Simulation summary

transition-state theory on r²SCAN+rVV10 (no better than guessing on published processes) gives the initial uptake of bis(cyclopentadienyl)cobalt after the inhibitor acetylacetone (enol) (100 Pa; a full layer wherever it stays) on clean Cu(111) vs. amorphous SiO2 with 4.1 OH/nm² (precursor gas at 10 Pa) (remark: this method missed its lab check on sticking probabilities; first steps on ideal surfaces, not a film's selectivity; one patch of a glass that a learned potential made; the slab has a lower form; this approach missed its lab check on selectivity; uptake on Cu(111) is rough) a log10 of the uptake rate on Cu(111) over that on SiO2 (150 °C) of -6.2.